Simulation summary

## Cs₂Ge₂I₂ClBr₃ (P1)
PBEsol results
remark: doubtful: it includes the strain energy of another functional's geometry
alloy formation enthalpy from the Cm parent compounds Cs₂Ge₂Cl₃Br₃ and Cs₂Ge₂I₃Br₃: 3.721 meV/atom